Computed values

| compound | space group | functional | formation energy from the elements [eV atom⁻¹] |
|---|---|---|---|
| C14H14N8NiO2 | P21/c | r²SCAN+rVV10 | -0.04 |
| MgC20N2F28 | P-1 | r²SCAN+rVV10 | -1.22 |
| Ti8PdSi2Bi4 | I-42m | DFT-r2SCAN | -0.48 |
| Ni2Ca5As | I4/mcm | DFT-r2SCAN | -0.43 |
| ordered Hf0.125Zr0.625Ti0.25 | Immm | DFT-r2SCAN | 0.07 |
| HgCsTe2 | Cccm | r²SCAN+rVV10 | -0.56 |
| Ca2Sc2Sb2O | I4/mmm | DFT-r2SCAN | -1.74 |
| C5H4NI | Fdd2 | r²SCAN+rVV10 | 0.08 |